Calculated properties

| Compound | Symmetry | System | Functional | Remark | Result |
|---|---|---|---|---|---|
| the reaction Ti(C6H6)2* → Ti(C6H6)* + C6H6* on N/Ti-terminated TiN(100) | - | - | harmonic transition-state theory on optB88-vdW//rev-vdW-DF2 | the same calculation in rev-vdW-DF2 missed its lab check on barriers; the path may rise further; only an estimate, as no saddle converged | log10 of the forward rate constant in s⁻¹ at 200 °C -6.1; log10 of the forward rate constant in s⁻¹ at 300 °C -2.6; log10 of the forward rate constant in s⁻¹ at 400 °C -0.1; log10 of the site-normalized backward rate constant in s⁻¹ at unit coverages, 300 °C -2.8; log10 of the reactive sticking coefficient at 300 °C -10.3 |
| Si₃N₄/Al₀.₂₅Ga₀.₇₅N system (polar Al₀.₂₅Ga₀.₇₅N orientations) | - | N atom (bonded to 3 Si at 1.71 to 1.77 Å; 5.1 Å from the defect's centre; 3.9 Å into the amorphous Si3N4 from the interface at the metal face (0001) of Al0.25Ga0.75N) at an N vacancy (charge +1; 1.2 Å into the amorphous Si3N4 from the interface at the metal face (0001) of Al0.25Ga0.75N) in a stack | hybrid DFT (HSE06) | one small model of the interface | ground-state IAO charge of N -1.10 e |
| solution-phase oxidation by HO₂⁻ of the Si–Si linkage in Si(SiH₃)F₂–SiH₃ (a cluster mimicking silicon, with water as solvent) | - | 1 further explicit water, etchant at 1 mol/L, an alternative to the lowest path found, multistep oxidation | LC-ωPBE-D3(BJ)/SMD//B3LYP-D4 | this method missed its lab check; rough, as a constrained structure stands in for a saddle; with so few waters the barrier may be far off | maximum Gibbs energy rise from the reactants or any minimum to a later transition state at 25 °C 41.2 kJ mol⁻¹ |
| gaseous WCl5(OSiMe3) | - | name: pentachloro(trimethylsiloxo)tungsten | ωB97M-V//ωB97X-D3(BJ) | - | E(anion//anion) − E(anion//neutral) -0.27 eV |
| α-cristobalite SiO₂(101) slab bearing 4.9 single silanols (≡Si-OH) per square nanometer of surface | - | band of the O-H stretch of OH bonded to La and Si (one mode per cell) at the reacting site after the step La-O-H* + HfCl4 → La-O-HfCl3* + HCl (earlier: LaCp3 binds at O-H and loses Cp as CpH, then H2O replaces the grafted group's Cp with OH, releasing CpH (twice)), simulation cell of 1.6 nm² | r²SCAN+rVV10 | the product may have lower forms | average interatomic distance in the bonds that stretch 0.964 Å; Cartesian spring constant between the bonded atoms along the internuclear axis 49.1 eV/Å² |
| nitrogen vacancy near the Si₃N₄/Si(001) interface | - | 2.1 Å deep in a-Si₃N₄, measured from interface 1 | HISS | one site in one model; shallow levels aren't counted; the defect moves or rebonds away from this site | stable charge state throughout the Si band gap 1 e |
| reaction W((CH3)3CN)2(N(CH3)2)2(g) + 6 (CH3)3CNH2(g) → W(s) + 12 CH3CH2CH3(g) + 5 N2(g) | - | - | RPBE//rev-vdW-DF2 | this method missed its lab check, putting depositions too far uphill | electronic energy change of the reaction, ΔE -5.29 eV; Gibbs free energy of reaction at 200 °C and 1 bar partial pressure of each gas -13.47 eV; Gibbs free energy of reaction at 300 °C and 1 bar partial pressure of each gas -15.01 eV; Gibbs free energy of reaction at 400 °C and 1 bar partial pressure of each gas -16.52 eV |
| an O vacancy with added 2 H near the interface of amorphous HfO2 on amorphous Al2O3 | - | 0.1 Å into the amorphous Al2O3 from interface 1 | HISS | one site in one model; a metastable level in HSE06; the passivant doesn't stay bonded at the defect; includes a wider rearrangement of the stack; the same calculation in HSE06 missed its lab check | Fermi level above the amorphous HfO₂ VBM at which charge states +4 and +3 have equal formation energy 5.46 eV; Fermi level above the amorphous HfO₂ VBM at which charge states +3 and +2 have equal formation energy 2.06 eV |
| surface step Al(CH₃)₂Cl* + CuI* → Al(CH₃)₂ClI* + Cu* on the Al/Cu-terminated (001) surface of η2-CuAl, indexed with b < c < a | - | - | rev-vdW-DF2 | this method missed its lab check; no saddle was found on the path; further bonds break past the saddle | ΔE_max of the proposed path vs. separately adsorbed reactants 0.98 eV |
| Hf | P63/mmc | B migration by the interstitial mechanism, in the fastest direction, within the (001) plane, under 1 bar each of B2H6 and H2, as if the solution stayed dilute and no compound formed | PBEsol + harmonic transition-state theory on rescaled r²SCAN geometries and vibrations | the same calculation in r2SCAN missed its lab check on diffusivities; beyond the dilute limit, so only a formal value | log10 permeability in atoms/(m·s) at 100 °C 9.8; log10 permeability in atoms/(m·s) at 400 °C 18.0; log10 permeability in atoms/(m·s) at 800 °C 21.9 |
| gas-phase ligand exchange Sc(MeCp)3 + Al(CH3)3 → Sc(MeCp)2(CH3) + Al(MeCp)(CH3)2 | - | - | transition-state theory with Eckart tunneling on PBE0-D3(BJ)//ωB97X-D3(BJ) | not checked against measurements; overstated, as the saddle lies below the reactants | common logarithm of the high-pressure limiting rate coefficient in cm³ molecule⁻¹ s⁻¹ at 100 °C -16.7; common logarithm of the high-pressure limiting rate coefficient in cm³ molecule⁻¹ s⁻¹ at 200 °C -16.4; common logarithm of the high-pressure limiting rate coefficient in cm³ molecule⁻¹ s⁻¹ at 300 °C -16.2; common logarithm of the high-pressure limiting rate coefficient in cm³ molecule⁻¹ s⁻¹ at 400 °C -16.0 |
| a-In-Ga-O (cation ratio In:Ga = 1:5) | - | O atom (neighbours Ga at 1.81 Å (which has 4 O), Ga at 1.84 Å (4 O), Ga at 2.04 Å (3 O); 2.94 Å from the defect) at an O vacancy (charge 0; the missing O was bonded to 4 Ga; nearest metals Ga at 1.5 Å, Ga at 2.0 Å, Ga at 2.3 Å, Ga at 2.4 Å and Ga at 3.3 Å) | r²SCAN ΔSCF | not checked against measurements; a learned potential made the glass | core-electron binding energy shift ΔCEBE of O 1s from the O mean in the defect-free film 0.09 eV |
| O vacancy near the interface of HfO2/SiO2 on Si(001) (model 2) | - | located 1.1 Å into the amorphous HfO₂ film from interface 3, the second SiO₂/HfO₂ interface, bonded to 2 Hf atoms and 1 Si atoms | HISS | one site in one model; one charge is only metastable; includes a wider rearrangement of the stack; not converged with the cell's size; a lower structure may be missing; the same calculation in HSE06 missed its lab check | defect level (+2/+1) above EV of silicon 1.80 eV |
| reactant-side complex (gas-phase ligand exchange, ZrHF₃ + BH₃ → ZrH₂F₂ + BH₂F) | - | spin multiplicity 1 | ωB97X-D3(BJ) | - | molar entropy at 298 K and 1 bar referenced to the isolated reactants -147.1 J/(mol K); length of the additional Zr-B bond between the two reactants 2.31 Å; MBO(Zr–B) for the additional bond between reactants 1 and 2 0.52; length of the additional Zr-H bond between the two reactants 2.15 Å; MBO(Zr–H) for the additional bond between reactants 1 and 2 0.23; length of the additional H-B bond between the two reactants 1.25 Å |
| surface step SiH₃CH₃(ads) → CH₃(ads) + SiH₃(ads) on Co/Si-terminated CoSi(100) with a preadsorbed iPr-amd coverage of 1.3 nm⁻² | - | 1.56 nm² cell, iPr-amd: N,N'-diisopropylacetamidinate | harmonic transition-state theory on RPBE//rev-vdW-DF2 | it may split as it lands; the barrier may be too high, as the path starts above the reactants' lowest state | log10 of the forward rate constant in s⁻¹ at 200 °C -0.3; log10 of the forward rate constant in s⁻¹ at 300 °C 1.9; log10 of the forward rate constant in s⁻¹ at 400 °C 3.4 |
| a-In-Zn-O (cation ratio In:Zn = 1:5) | - | O atom (neighbours Zn at 1.96 Å (which has 4 O), Zn at 1.96 Å (4 O), Zn at 2.00 Å (4 O), Zn at 2.08 Å (5 O)), undefected host, quenched structure no. 5 | DFT (r2SCAN) | not checked against measurements; a learned potential made the glass | O 1s binding energy shift in the initial-state approximation, relative to the O mean in the pristine film -0.12 eV |
| SiH₃Cl* → SiH₂Cl* + H* on Si-terminated IrSi(011) (b < a < c) with 7.6 Si nm⁻² preadsorbed | - | A = 1.57 nm² | rev-vdW-DF2 | not checked against measurements | ΔE_rxn (species adsorbed separately) -0.92 eV |
| the gas-phase protolysis TiCl3F + HF → TiCl2F2 + HCl | - | - | transition-state theory with Eckart tunneling on PW6B95-D3(BJ)//ωB97X-D3(BJ) | the same calculation in ωB97M-V missed its lab check on rates | common logarithm of the high-pressure limiting rate coefficient in cm³ molecule⁻¹ s⁻¹ at 100 °C -17.7; common logarithm of the high-pressure limiting rate coefficient in cm³ molecule⁻¹ s⁻¹ at 200 °C -16.8; common logarithm of the high-pressure limiting rate coefficient in cm³ molecule⁻¹ s⁻¹ at 300 °C -16.1; common logarithm of the high-pressure limiting rate coefficient in cm³ molecule⁻¹ s⁻¹ at 400 °C -15.6 |
| interstitial H near the interfaces of ZrO₂ on an interfacial SiO₂ layer on Si(001) | - | 1.6 Å into the amorphous ZrO2 from interface 3, the second interface of SiO2 with ZrO2, bonded to 1 O at charge +1, bonded to 2 Zr at charge -1, Fermi level at the VBM of Si, against H2 molecules | DFT (r2SCAN) | one site in one model; not checked against measurements | defect formation energy in charge state +1 0.30 eV |
| reaction Ni(CH3NC(CH3)NCH2)(Me-amd)* → Ni(Me-amd)* + CH3NC(CH3)NCH2* on Ni(111) | - | Me-amd: N,N'-dimethylacetamidinate | r²SCAN+rVV10//rev-vdW-DF2 | this method puts whole depositions too far uphill | ΔE_rxn (species adsorbed separately) 0.08 eV |
| β-Ga₂O₃ | - | vacancy–Zn complex (V_O–Zn_Ga), charge -1, on the O site with 3 Ga at 1.84 to 1.94 Å and the Ga site with 6 O at 1.94 to 2.07 Å, atom: Zn with 5 O at 1.98 to 2.15 Å, part of the defect | r²SCAN ΔSCF | such values missed their lab check, which had only other elements | Zn 2p core-level shift with respect to Zn_Ga in the -1 charge state 0.50 eV; initial-state contribution to the Zn 2p core-level shift relative to substitutional Zn on the Ga site in charge state -1 0.79 eV; final-state relaxation contribution to the Zn 2p BE shift (reference: Zn on the Ga sublattice at charge -1) -0.29 eV |
| CH₃OH(ads) → CH₂OH(ads) + H(ads) on Ru(0001) at an O precoverage of 11.8 nm⁻² | - | A = 1.02 nm² | rev-vdW-DF2 | this method missed its lab check on clean surfaces' barriers; the barrier may be too high, as the path starts above the reactants' lowest state | energy barrier for the surface reaction from the adsorbed initial state 1.26 eV; reverse barrier height, Eb,rev, from products at infinite separation on the surface 0.60 eV; energy of the activated complex relative to the reactant in the gas phase 0.53 eV; difference in gas-referenced transition-state energy between the covered and clean surfaces (covered − clean) 0.64 eV |
| solution-phase oxidation by ClO⁻ of the Si–Si linkage in SiH(SiH₃)(OH)–SiH₃ (a cluster mimicking silicon, with water as solvent) | - | microsolvated by 3 additional waters, 1 mol/L etchant, concerted oxidation | PBE0-D3(BJ)/SMD//B3LYP-D4 | this method missed its lab check | reactant-complex free energy at 25 °C, referenced to the free reactants 9.8 kJ mol⁻¹; Gibbs energy of the transition state relative to the separated reactants (2 Si-O bonds form, Si-Si breaks and O-Cl breaks, 25 °C) 42.8 kJ/mol; free energy of the product complex with respect to the isolated reactants at 25 °C -464.5 kJ mol⁻¹ |
| amorphous Ga-Zn oxide (Ga:Zn = 1:2) | - | O atom (bonded to 1 Ga and 3 Zn at 1.84 to 2.34 Å), defect-free, quenched sample 4 | r²SCAN with semicore states | such values missed their lab check; a learned potential made the glass | ¹⁷O quadrupolar coupling constant C_Q -2.73 MHz |